Simulation summary

Mg<sub>2</sub>Sn<sub>3</sub>O<sub>8</sub> (magnesium tin oxide) [P6<sub>3</sub>mc, #186] / HSE06 hybrid DFT / lattice thermal conductivity in its best direction at 300 K by the Boltzmann equation in HSE06: 13.70 W/(m K) / rise in the lattice thermal conductivity in HSE06 at 300 K with one isotope of each element: 3.4 %
NiPd3O4 [Pnnm], temperature: 300 / HSE06 hybrid DFT (remark: without scattering by spins) / lattice thermal conductivity in its best direction at 300 K by the Boltzmann equation in HSE06: 59.81 W/(m K) / mean lattice thermal conductivity with one isotope of each element at 300 K by the Boltzmann equation in HSE06: 58.34 W/(m K) / lattice thermal conductivity along a at 300 K by the Boltzmann equation in HSE06: 49.65 W/(m K) / lattice thermal conductivity along b at 300 K by the Boltzmann equation in HSE06: 51.25 W/(m K) / lattice thermal conductivity along c at 300 K by the Boltzmann equation in HSE06: 59.81 W/(m K)
BaMgPt2O6 [C2/m], temperature: 300 / HSE06 hybrid DFT / lattice thermal conductivity in its best direction at 300 K by the Boltzmann equation in HSE06: 18.25 W/(m K) / mean lattice thermal conductivity with one isotope of each element at 300 K by the Boltzmann equation in HSE06: 13.08 W/(m K) / share of the heat-carrying phonons' scattering that is by four-phonon collisions at 300 K by the Boltzmann equation in HSE06: 5.8 % / free path beyond which half of the heat is carried at 300 K by the Boltzmann equation in HSE06: 39.0 nm / lattice thermal conductivity along a at 300 K by the Boltzmann equation in HSE06: 18.25 W/(m K) / lattice thermal conductivity along b at 300 K by the Boltzmann equation in HSE06: 16.27 W/(m K)
SnGe<sub>4</sub>Si<sub>2</sub> [P-1, #2], temperature: 300 / HSE06 hybrid DFT / lattice thermal conductivity in its best direction at 300 K by the Boltzmann equation in HSE06: 27.08 W/(m K) / mean lattice thermal conductivity with one isotope of each element at 300 K by the Boltzmann equation in HSE06: 28.45 W/(m K) / share of the heat-carrying phonons' scattering that is by four-phonon collisions at 300 K by the Boltzmann equation in HSE06: 6.4 % / free path beyond which half of the heat is carried at 300 K by the Boltzmann equation in HSE06: 655.4 nm / lattice thermal conductivity along a at 300 K by the Boltzmann equation in HSE06: 26.40 W/(m K) / lattice thermal conductivity along b at 300 K by the Boltzmann equation in HSE06: 25.77 W/(m K)
CuPd<sub>3</sub>O<sub>4</sub> (copper palladium oxide) [Cmmm, #65], temperature: 300 / HSE06 hybrid DFT (remark: without scattering by spins) / lattice thermal conductivity in its best direction at 300 K by the Boltzmann equation in HSE06: 98.55 W/(m K) / mean lattice thermal conductivity with one isotope of each element at 300 K by the Boltzmann equation in HSE06: 94.32 W/(m K) / lattice thermal conductivity along a at 300 K by the Boltzmann equation in HSE06: 76.65 W/(m K) / lattice thermal conductivity along b at 300 K by the Boltzmann equation in HSE06: 98.55 W/(m K) / lattice thermal conductivity along c at 300 K by the Boltzmann equation in HSE06: 80.35 W/(m K)
chalcopyrite MgSiP2 [I-42d], temperature: 300 / HSE06 hybrid DFT / lattice thermal conductivity in its best direction at 300 K by the Boltzmann equation in HSE06: 26.48 W/(m K) / mean lattice thermal conductivity with one isotope of each element at 300 K by the Boltzmann equation in HSE06: 26.71 W/(m K) / share of the heat-carrying phonons' scattering that is by four-phonon collisions at 300 K by the Boltzmann equation in HSE06: 6.7 % / free path beyond which half of the heat is carried at 300 K by the Boltzmann equation in HSE06: 195.4 nm / lattice thermal conductivity along a at 300 K by the Boltzmann equation in HSE06: 26.48 W/(m K) / lattice thermal conductivity along b at 300 K by the Boltzmann equation in HSE06: 26.48 W/(m K)
Gd<sub>7</sub>ScMo<sub>6</sub>O<sub>30</sub> (gadolinium scandium molybdenum oxide) [R-3, #148], temperature: 300 / HSE06 hybrid DFT (remark: without scattering by spins) / lattice thermal conductivity in its best direction at 300 K by the Boltzmann equation in HSE06: 1.51 W/(m K) / mean lattice thermal conductivity with one isotope of each element at 300 K by the Boltzmann equation in HSE06: 1.43 W/(m K) / lattice thermal conductivity along a at 300 K by the Boltzmann equation in HSE06: 1.38 W/(m K) / lattice thermal conductivity along b at 300 K by the Boltzmann equation in HSE06: 1.38 W/(m K) / lattice thermal conductivity along c at 300 K by the Boltzmann equation in HSE06: 1.51 W/(m K)
Mg<sub>2</sub>BN<sub>2</sub>Cl [R-3m, #166], temperature: 300 / HSE06 hybrid DFT / lattice thermal conductivity in its best direction at 300 K by the Boltzmann equation in HSE06: 10.38 W/(m K) / mean lattice thermal conductivity with one isotope of each element at 300 K by the Boltzmann equation in HSE06: 8.96 W/(m K) / share of the heat-carrying phonons' scattering that is by four-phonon collisions at 300 K by the Boltzmann equation in HSE06: 25.8 % / free path beyond which half of the heat is carried at 300 K by the Boltzmann equation in HSE06: 8.2 nm / lattice thermal conductivity along a at 300 K by the Boltzmann equation in HSE06: 10.38 W/(m K) / lattice thermal conductivity along b at 300 K by the Boltzmann equation in HSE06: 10.38 W/(m K)
Ca3Ta2Nb4O12 [Pmm2] / HSE06 hybrid DFT / lattice thermal conductivity in its best direction at 300 K by the Boltzmann equation in HSE06: 29.58 W/(m K)
calcite-type AlBO<sub>3</sub>, temperature: 300 / HSE06 hybrid DFT / lattice thermal conductivity in its best direction at 300 K by the Boltzmann equation in HSE06: 42.96 W/(m K) / mean lattice thermal conductivity with one isotope of each element at 300 K by the Boltzmann equation in HSE06: 42.74 W/(m K) / share of the heat-carrying phonons' scattering that is by four-phonon collisions at 300 K by the Boltzmann equation in HSE06: 3.4 % / free path beyond which half of the heat is carried at 300 K by the Boltzmann equation in HSE06: 35.6 nm / lattice thermal conductivity along a at 300 K by the Boltzmann equation in HSE06: 42.96 W/(m K) / lattice thermal conductivity along b at 300 K by the Boltzmann equation in HSE06: 42.96 W/(m K)
Y<sub>2</sub>O<sub>3</sub> (yttrium oxide) [R-3, #148], temperature: 300 / HSE06 hybrid DFT / lattice thermal conductivity in its best direction at 300 K by the Boltzmann equation in HSE06: 11.10 W/(m K) / mean lattice thermal conductivity with one isotope of each element at 300 K by the Boltzmann equation in HSE06: 10.92 W/(m K) / share of the heat-carrying phonons' scattering that is by four-phonon collisions at 300 K by the Boltzmann equation in HSE06: 2.0 % / free path beyond which half of the heat is carried at 300 K by the Boltzmann equation in HSE06: 80.4 nm / lattice thermal conductivity along a at 300 K by the Boltzmann equation in HSE06: 11.10 W/(m K) / lattice thermal conductivity along b at 300 K by the Boltzmann equation in HSE06: 11.10 W/(m K) [experiment: Y2O3 (Ia-3): thermal conductivity 13.5 W/(m K) (approximate value)]
ZnCoAlO4 [P4122], temperature: 300 / HSE06 hybrid DFT / lattice thermal conductivity in its best direction at 300 K by the Boltzmann equation in HSE06: 39.63 W/(m K) / mean lattice thermal conductivity with one isotope of each element at 300 K by the Boltzmann equation in HSE06: 39.12 W/(m K) / share of the heat-carrying phonons' scattering that is by four-phonon collisions at 300 K by the Boltzmann equation in HSE06: 2.3 % / free path beyond which half of the heat is carried at 300 K by the Boltzmann equation in HSE06: 194.1 nm / lattice thermal conductivity along a at 300 K by the Boltzmann equation in HSE06: 36.92 W/(m K) / lattice thermal conductivity along b at 300 K by the Boltzmann equation in HSE06: 36.92 W/(m K)